Simulation summary

| Crystal | Symmetry | Case | Method | Remark | Result |
|---|---|---|---|---|---|
| 3C-silicon carbide | F-43m | Ta interstitial (Ta_i), q = +3, n_def = 1 × 10²⁰ cm⁻³, no scattering by free carriers | r2SCAN + T-matrix and Boltzmann transport | this method missed its lab check on dopants that give free carriers; the defect's scattering is probably a little low; may not be converged in the phonon mesh | phonon thermal conductivity k_ph at room temperature for a Casimir length of 20 nm 24.4 W/mK; phonon thermal conductivity k_ph at room temperature for a Casimir length of 100 nm 43.5 W/mK; phonon thermal conductivity k_ph at room temperature for a Casimir length of 1000 nm 58.4 W/mK |
| YRh2Si | P63/mmc | r2SCAN structure | LAK + Boltzmann transport with a constant mean free path | the same calculation in r2SCAN missed its lab check; a component's sign depends on the scattering that is assumed; so anisotropic that a polycrystal's value can lie far from the mean | ordinary R_H (B ∥ a, B → 0, 295 K) 4.51 ×10⁻¹⁰ m³/C; normal Hall coefficient at 295 K in a weak magnetic field parallel to c (negative for n-type conduction) 0.203 ×10⁻¹⁰ m³/C; ordinary Hall coefficient R_0 in the weak-field limit at 295 K, averaged over directions (negative for electron-like carriers) 3.08 ×10⁻¹⁰ m³/C |
| O2_i molecule in a-In-Ga-Zn-O at an In:Ga:Zn atomic ratio of 10:1:1 | - | next to a cavity, relaxed structure at charge 0: triplet O2 bound to Zn through one O at 2.32 Å, second O not metal-bound, E_F at CBM, vs. O2(g) | DD-PBE0 | a learned potential made the glass; not checked against measurements, and a related check on crystals missed; without dispersion; one site in one model | defect formation energy E^f[X^q] for q = 0 0.61 eV; defect formation energy E^f[X^q] for q = -1 -0.01 eV; defect formation energy E^f[X^q] for q = -2 -0.25 eV |
| TaN | P-6m2 | free-standing 1.17 nm thick (11-20) film, 8 atomic layers, 300 K, current along [0001] | RPBE on rescaled r2SCAN geometries | not checked against measurements; functionals differ widely on its moments | ballistic conductance per unit width 5.94 G₀/nm; specific ballistic conductance G_b/A 0.388 ×10¹⁵ S/m²; ballistic G/A as a fraction of the bulk value 13.9; ratio of electrical conductivity to that of the bulk for a common constant relaxation time 13.1; percentage of ballistic conductance carried by majority-spin electrons 58 % |
| CH2OH* → CH2* + OH* on Al/Ni-terminated NiAl(110) | - | - | r2SCAN+rVV10//rev-vdW-DF2 | not checked against measurements | surface reaction energy ΔE, each adsorbate in its own cell -0.64 eV |
| wurtzite GaN with Zn on 8.33% of the cation sites and Ge on 8.33% of the cation sites | - | stress-free, one quasi-random Ga40Zn4Ge4N48 cell | LDA | not checked against measurements | unit-cell edge length a 3.154 angstrom; lattice constant c 5.146 angstrom |
| aqueous cleavage of the Si-Si bond of SiH(OSiH3)(SiH3)-SiH3 (a cluster model of silicon's native oxide) by HF | - | extra explicit waters: 3, etchant: 1 M, mechanism: associative | ωB97M-V/C-PCM//B3LYP-D4 | this method missed its lab check | reactant-complex free energy at 25 °C, referenced to the free reactants 35.2 kJ/mol; Gibbs free energy of the first transition state (Si-F bond formation and 2 H transfers) relative to the separated reactants at 25 °C 63.2 kJ/mol; Gibbs free energy of the intermediate (adduct) relative to the separated reactants at 25 °C 57.3 kJ/mol; relative Gibbs energy of TS2 at 25 °C (Si-Si bond cleavage and 2 H transfers, separated reactants = 0) 99.0 kJ/mol; Gibbs energy ΔG of the post-reactive complex relative to the reactants at infinite separation (25 °C) -82.8 kJ/mol |
| V_O defect in the interface region of a-HfO2 on a-InGaZnO4 | - | d = 6.3 Å from interface 1 into a-InGaZnO4, first shell 2 Ga / 1 In | r2SCAN | one site in one model; a metastable level in HSE06; the glass itself may hold the carrier; includes a wider rearrangement of the stack; not converged with the cell's size; the same calculation in HSE06 missed its lab check | thermodynamic transition level ε(+1/0) relative to the valence band maximum of amorphous InGaZnO4 0.84 eV |